Simulation summary

* orthorhombic Ba2Sc2O5 (Pbam, no. 55), temp. 300 K: r²SCAN Λ_median of heat-carrying phonons 28 nm, median phonon group velocity (heat-carrying modes) 2.8 km/s, median lifetime of the phonons responsible for heat conduction 8.9 ps
* BaGeSe2 (Pmc21), at 600 K: r²SCAN+rVV10 Λ_median of heat-carrying phonons 8.9 nm, median phonon group velocity (heat-carrying modes) 1.8 km/s, median lifetime of the phonons responsible for heat conduction 4.6 ps
* monoclinic Na2Ti3Cl8 (C2/m, no. 12), temp. 300 K: r²SCAN+U Λ_median of heat-carrying phonons 14 nm, median phonon group velocity (heat-carrying modes) 2.1 km/s, median lifetime of the phonons responsible for heat conduction 6.0 ps
* tetragonal CoGaAlO4 (P4122, no. 91), temp. 600 K: r²SCAN+U Λ_median of heat-carrying phonons 68 nm, median phonon group velocity (heat-carrying modes) 4.4 km/s, median lifetime of the phonons responsible for heat conduction 11 ps
* Nb3O7F (Cm), at 300 K: r²SCAN Λ_median of heat-carrying phonons 15 nm, median phonon group velocity (heat-carrying modes) 3.3 km/s, median lifetime of the phonons responsible for heat conduction 3.7 ps
* rhombohedral ScAlCO (R-3m, no. 166), temp. 300 K: r²SCAN Λ_median of heat-carrying phonons 64 nm, median phonon group velocity (heat-carrying modes) 5.3 km/s, median lifetime of the phonons responsible for heat conduction 13 ps
* Nd4N2Se3 (C2/c), at 600 K: r²SCAN Λ_median of heat-carrying phonons 8.9 nm, median phonon group velocity (heat-carrying modes) 2.2 km/s, median lifetime of the phonons responsible for heat conduction 3.7 ps
* cervantite (SbO2), temp. 600 K: r²SCAN Λ_median of heat-carrying phonons 17 nm, median phonon group velocity (heat-carrying modes) 2.7 km/s, median lifetime of the phonons responsible for heat conduction 6.6 ps
* orthorhombic ordered Cd0.5Zn0.5CoF4 (Cmmm, no. 65), temp. 300 K: r²SCAN+U Λ_median of heat-carrying phonons 9.7 nm, median phonon group velocity (heat-carrying modes) 2.5 km/s, median lifetime of the phonons responsible for heat conduction 3.3 ps
* monoclinic Sr2Al2SiO7 (P21, no. 4), temp. 300 K: r²SCAN Λ_median of heat-carrying phonons 53 nm, median phonon group velocity (heat-carrying modes) 3.4 km/s, median lifetime of the phonons responsible for heat conduction 16 ps
* tetragonal MgHfNi2Bi2 (I-42d, no. 122), temp. 300 K: r²SCAN Λ_median of heat-carrying phonons 69 nm, median phonon group velocity (heat-carrying modes) 2.1 km/s, median lifetime of the phonons responsible for heat conduction 26 ps
* monoclinic AgNiF6 (P21/c, no. 14), temp. 600 K: r²SCAN+U Λ_median of heat-carrying phonons 10 nm, median phonon group velocity (heat-carrying modes) 3.0 km/s, median lifetime of the phonons responsible for heat conduction 3.3 ps
* orthorhombic CaIn2S4 (Cccm, no. 66), temp. 300 K: r²SCAN Λ_median of heat-carrying phonons 12 nm, median phonon group velocity (heat-carrying modes) 2.1 km/s, median lifetime of the phonons responsible for heat conduction 5.4 ps
* tetragonal ordered Mg2Ge0.5Si0.5 (P4/mmm, no. 123), temp. 600 K: r²SCAN Λ_median of heat-carrying phonons 9.5 nm, median phonon group velocity (heat-carrying modes) 3.2 km/s, median lifetime of the phonons responsible for heat conduction 2.9 ps
* cubic spinel ZnIn2O4, temp. 600 K: r²SCAN Λ_median of heat-carrying phonons 55 nm, median phonon group velocity (heat-carrying modes) 2.9 km/s, median lifetime of the phonons responsible for heat conduction 17 ps
* L12 Mn3Ir, temp. 600 K: r²SCAN (remark: These force constants put the top of the spectrum at 283 cm⁻¹, where frozen waves give 303, so the fit is doubtful) Λ_median of heat-carrying phonons 7.6 nm, median phonon group velocity (heat-carrying modes) 2.3 km/s, median lifetime of the phonons responsible for heat conduction 3.5 ps
* monoclinic ordered SnSe0.25S0.75 (Pm, no. 6), temp. 300 K: r²SCAN+rVV10 Λ_median of heat-carrying phonons 17 nm, median phonon group velocity (heat-carrying modes) 1.6 km/s, median lifetime of the phonons responsible for heat conduction 9.5 ps
* Ag2MnGeTe4 (I-42m), at 300 K: r²SCAN+rVV10 Λ_median of heat-carrying phonons 17 nm, median phonon group velocity (heat-carrying modes) 1.4 km/s, median lifetime of the phonons responsible for heat conduction 11 ps
* polar orthorhombic HfO2 (Pca21, no. 29), temp. 300 K: r²SCAN Λ_median of heat-carrying phonons 45 nm, median phonon group velocity (heat-carrying modes) 3.0 km/s, median lifetime of the phonons responsible for heat conduction 13 ps
* tetragonal MgNi2O4 (I41/amd, no. 141), temp. 600 K: r²SCAN+U Λ_median of heat-carrying phonons 29 nm, median phonon group velocity (heat-carrying modes) 4.0 km/s, median lifetime of the phonons responsible for heat conduction 6.6 ps
* CaMgGeO4 (Pnma), at 600 K: r²SCAN Λ_median of heat-carrying phonons 18 nm, median phonon group velocity (heat-carrying modes) 3.5 km/s, median lifetime of the phonons responsible for heat conduction 4.5 ps
* rhombohedral NiCo3O8 (R-3m, no. 166), temp. 300 K: r²SCAN+U+rVV10 Λ_median of heat-carrying phonons 150 nm, median phonon group velocity (heat-carrying modes) 5.1 km/s, median lifetime of the phonons responsible for heat conduction 25 ps
* triclinic InPSe2S2 (P1, no. 1), temp. 600 K: r²SCAN+rVV10 Λ_median of heat-carrying phonons 21 nm, median phonon group velocity (heat-carrying modes) 1.9 km/s, median lifetime of the phonons responsible for heat conduction 11 ps
* rhombohedral MnGeSe3 (R-3, no. 148), temp. 600 K: r²SCAN+rVV10 Λ_median of heat-carrying phonons 17 nm, median phonon group velocity (heat-carrying modes) 2.0 km/s, median lifetime of the phonons responsible for heat conduction 7.1 ps
* diaspore (AlO(OH)) (Pnma), at 600 K: r²SCAN Λ_median of heat-carrying phonons 9.0 nm, median phonon group velocity (heat-carrying modes) 5.1 km/s, median lifetime of the phonons responsible for heat conduction 1.7 ps
* tetragonal AgAlGeS4 (I-4, no. 82), temp. 300 K: r²SCAN Λ_median of heat-carrying phonons 68 nm, median phonon group velocity (heat-carrying modes) 2.1 km/s, median lifetime of the phonons responsible for heat conduction 32 ps
* monoclinic LuNbO4 (P2/c, no. 13), temp. 600 K: r²SCAN Λ_median of heat-carrying phonons 9.7 nm, median phonon group velocity (heat-carrying modes) 2.8 km/s, median lifetime of the phonons responsible for heat conduction 3.0 ps
* triclinic Y6CrSi2S14 (P1, no. 1), temp. 300 K: r²SCAN Λ_median of heat-carrying phonons 34 nm, median phonon group velocity (heat-carrying modes) 3.0 km/s, median lifetime of the phonons responsible for heat conduction 8.6 ps
* BeCN2 (I-42d), at 600 K: r²SCAN Λ_median of heat-carrying phonons 14 nm, median phonon group velocity (heat-carrying modes) 4.3 km/s, median lifetime of the phonons responsible for heat conduction 3.0 ps
* monoclinic Gd2GeO5 (C2/c, no. 15), temp. 600 K: r²SCAN Λ_median of heat-carrying phonons 9.3 nm, median phonon group velocity (heat-carrying modes) 2.3 km/s, median lifetime of the phonons responsible for heat conduction 3.7 ps
* triclinic Cs2RbV3F12 (P-1, no. 2), temp. 300 K: r²SCAN+U Λ_median of heat-carrying phonons 1.3 nm, median phonon group velocity (heat-carrying modes) 1.8 km/s, median lifetime of the phonons responsible for heat conduction 0.65 ps
* BaCaZnP2 (Cmc21), at 300 K: r²SCAN+rVV10 Λ_median of heat-carrying phonons 41 nm, median phonon group velocity (heat-carrying modes) 2.4 km/s, median lifetime of the phonons responsible for heat conduction 14 ps